With rev-vdW-DF2 with HSE06 band edges, we obtain for K(Hf) in o-hafnium oxide in Pca21, orthorhombic (μi = μi(pure element) for every species) (remark: not converged with the cell's size; not checked against measurements) a formation energy (EF = Eg/2) of 7.51 eV and a most stable charge state with the Fermi level at midgap of -3 e.